Within optB88-vdW, rock-salt ZnO is found to have a computed maximum gap around the Fermi energy of 1.124 eV and a computed gap between the highest occupied and lowest unoccupied levels of 1.124 eV. In the lab, ZnO (P63mc) shows a band gap of 3.2 eV (300 K).
CaNiN (space group P42/mmc) was studied in r²SCAN, where its density of states within about 0.4 eV of the Fermi energy equals 0.462 states/eV per atom.
Within r²SCAN, Pb2Ta15O32 (space group R-3) (remark: doubtful: the cell is unstable against strain in DFT) is found to have an elastic modulus C44 of 8.31 GPa and a νH of 0.380.
As substituting for Te in CaAl2Te4 (space group I422) (1 in 16) was studied in r²SCAN, where its lattice parameter along the a axis equals 8.115 angstrom, its cell parameter along the c axis equals 6.704 angstrom, its average bond length at the dopant site (2 nearest neighbors) equals 2.432 angstrom and its ΔV_atom/V_atom equals -1.815 %.
VWIr2 (space group Imma) was studied in r²SCAN (remark: doubtful: the cell and its end members may not have kept one structure), where its E_mix (ref. VIr and WIr, both Cmmm) equals 17.77 meV/atom.
Within MS2, the Zn_Al defect (next to 3 As and 1 P) in Al2BPAs2 (space group P3m1) (site fraction 1/8) (remark: doubtful: it includes the strain energy of another functional's geometry) is found to have a ΔE_sub of 1.2 eV.
S substituting for O in Fe3AuO (space group Cmcm) (1 in 6) was studied in r²SCAN, where its ΔE_sub equals 2.5 eV.
Within r²SCAN+rVV10, a (100)-oriented surface of Sc2MnRh3 (space group Cmmm) (4.4 Å thick film) is found to have a surface energy γ of 2.1 J/m2.